| crystal | system | method | remark | result |
|---|---|---|---|---|
| slab model of the tetragonal HfO₂ (001) surface (P42/nmc, free-standing, 6 cation layers) | indexing cell: 3.6 × 3.6 × 5.2 Å, adsorbate: O (as peroxide), coverage per face: 2 O per 25 Å² cell | r²SCAN+rVV10 | not checked against measurements | parent-crystal ΔE vs. bulk monoclinic (P21/c) 127.8 meV per cation |
| substrate-free Hf₀.₅Zr₀.₅O₂ film with a thickness of 3 cation layers, cut parallel to the (010) plane of the polar Pca21 crystal | spontaneous polarization along c, Hf/Zr/Hf/Zr plane sequence, bare slab | PBEsol on r²SCAN+rVV10 geometries | not checked against measurements | parent-crystal ΔE vs. bulk monoclinic (P21/c) 55.2 meV per cation |
| substrate-free ZrO₂ film with a thickness of 5 cation layers, cut parallel to the (111) plane of the polar Pca21 crystal | polar axis c, with 1 × (O²⁻ added on the positive face and O²⁻ taken off on the negative face) per 46 Å² cell | r²SCAN+rVV10 | not checked against measurements | parent-crystal ΔE vs. bulk monoclinic (P21/c) 34.8 meV per cation; E_vac(P+ face) − E_vac(P− face) 0.19 eV; ionisation energy change ΔIE from the bare film (bulk band-edge reference, two-face average) -1.22 eV |